DFT results

1. a-InGaZnO4 model prepared by cooling at 3 K/ps, O atom (bonded to 2 In and 2 Zn at 1.85 to 2.41 Å), quenched structure 5, no defects: LAK on r²SCAN geometries (remark: such values missed their lab check; a learned potential made the glass) ¹⁷O quadrupole coupling constant (C_Q) 2.39 MHz